First-principles data

ordered RbCl0.8I0.2 (100) surface [C2/m], 13.7 Å film by DFT (r2SCAN) -> surface energy 0.25 J m-2
Zr3SiO (100) surface [Cmcm], 7.0 Å film by HSE12s (remark: doubtful: it includes the strain energy of another functional's geometry) -> surface energy 2.09 J m-2